## I atom elimination from SiClI2 upon gas-phase electron capture to leave the SiClI⁻ anion
CCSD(T)//ωB97X-D3(BJ) results
remark: not checked against measurements
thermochemical threshold energy at 0 K: -0.12 eV

## the gas-phase ion-pair formation e⁻ + SiH2Br → SiH2⁺ + Br⁻ + e⁻
r2SCAN-D4//ωB97X-D3(BJ) results
remark: not checked against measurements
thermochemical threshold energy at 0 K: 8.94 eV

## reaction AlH(NH2)(g) + e⁻ → AlH(g) + NH2⁻(g)
B2GP-PLYP-D3(BJ)//ωB97X-D3(BJ) results
remark: not checked against measurements
thermochemical threshold energy at 0 K: 2.46 eV

## H atom elimination from NiHCl upon gas-phase electron capture to leave the NiCl⁻ anion
ωB97M-V//ωB97X-D3(BJ) results
remark: not checked against measurements; a ground state's spin is unsure
thermochemical threshold energy at 0 K: 1.00 eV

## reaction SiH3(NH2)(g) + e⁻ → SiH3(g) + NH2⁺(g) + 2e⁻
B2GP-PLYP-D3(BJ)//ωB97X-D3(BJ) results
remark: not checked against measurements
thermochemical threshold energy at 0 K: 15.39 eV

## Br⁻ formation from gaseous SiH2BrI by electron-induced ion-pair dissociation, leaving SiH2I⁺
r2SCAN-D4//ωB97X-D3(BJ) results
remark: not checked against measurements
thermochemical threshold energy at 0 K: 8.24 eV

## gas-phase dissociative ionization e⁻ + Si(nPr)Cl2 → SiCl2⁺ + nPr + 2 e⁻
ωB97M-V//ωB97X-D3(BJ) results
remark: not checked against measurements
thermochemical threshold energy at 0 K: 11.40 eV

## polar dissociation of an isolated SnF2(OH)2 molecule to SnF2(OH)⁺ and OH⁻ by electron impact
B2GP-PLYP-D3(BJ)//ωB97X-D3(BJ) results
remark: not checked against measurements
thermochemical threshold energy at 0 K: 11.32 eV